DFT results

crystal & symmetry & system & method & remark & result \\
\hline
hexagonal NbVRh₆ & P-6m2 & - & DFT (LDA) & - & density of states within about 0.2 eV of the Fermi level 0.632 states/eV per atom \\
YCrRh6 & P4/mmm & - & hybrid DFT (HSE06) & - & density of states within about 0.2 eV of the Fermi level 0.525 states/eV per atom; shear modulus (Hill average) 121.8 GPa; Young's modulus (Hill average) 308.8 GPa; elastic constant C11 356.1 GPa; elastic constant C12 166.0 GPa; elastic constant C13 154.1 GPa \\
Ni7Cu2 & P-31m & - & DFT (LDA) & - & density of states within about 0.2 eV of the Fermi level 1.566 states/eV per atom; spin polarisation near the Fermi level -70.06 %; largest spin moment on one atom 0.503 μB \\
tetragonal Pt₄Ag₃Sn & I4/mmm & under biaxial strain of +2.4% in the (110) plane & AM05 & doubtful: the k-mesh, or the interpolation on it, may be too coarse & density of states within about 0.2 eV of the Fermi level 0.380 states/eV per atom \\
monoclinic CdHg₄Se₂Te₃ & C2/m & under an applied pressure of 3 GPa & DFT-PBEsol & - & density of states within about 0.2 eV of the Fermi level 0.477 states/eV per atom \\
OsReO₆ & - & atomically thin sheet & r2SCAN+rVV10 & - & density of states within about 0.2 eV of the Fermi level 0.270 states/eV per atom; spin polarisation near the Fermi level 26.64 %; largest spin moment on one atom 0.677 μB \\
hexagonal Sr₂Ag₂PSb & P-6m2 & - & DFT (r2SCAN) & - & density of states within about 0.2 eV of the Fermi level 0.014 states/eV per atom \\
tetragonal LuScSi & I4/mmm & - & DFT-PBEsol & - & density of states within about 0.2 eV of the Fermi level 1.210 states/eV per atom \\
tetragonal La₂GaTe & P4/mmm & - & hybrid DFT (HSE06) & - & density of states within about 0.2 eV of the Fermi level 0.719 states/eV per atom; mean Fermi velocity 3.529 10⁵ m/s; energy relative to the Cmcm structure 88.64 meV/atom \\
cubic Sc₂GaZn & Fm-3m & - & DFT-PBEsol & - & density of states within about 0.2 eV of the Fermi level 0.672 states/eV per atom; mean Fermi velocity 3.038 10⁵ m/s \\
hexagonal Ti₂CrRuN₄ & P-6m2 & - & LAK & - & density of states within about 0.2 eV of the Fermi level 0.596 states/eV per atom \\
orthorhombic Ru₄Co₂PtNi & Amm2 & - & N12 & - & density of states within about 0.2 eV of the Fermi level 1.394 states/eV per atom; spin polarisation near the Fermi level -1.53 %; largest spin moment on one atom 1.152 μB \\
trigonal Pb₂Ge₃C & P3m1 & - & DFT (r2SCAN) & - & density of states within about 0.2 eV of the Fermi level 0.184 states/eV per atom \\
orthorhombic W₂Ru₅Ni & Amm2 & under biaxial strain of -1% in the (001) plane & hybrid DFT (HSE06) & - & density of states within about 0.2 eV of the Fermi level 0.409 states/eV per atom \\
rhombohedral Al₂B₃N₃Sb₂ & R3m & - & vdW-DF2 & - & density of states within about 0.2 eV of the Fermi level 0.234 states/eV per atom \\
monoclinic dibismuth tritelluride & C2/m & under an applied pressure of 1.5 GPa & r2SCAN+D3(BJ) & - & density of states within about 0.2 eV of the Fermi level 0.040 states/eV per atom \\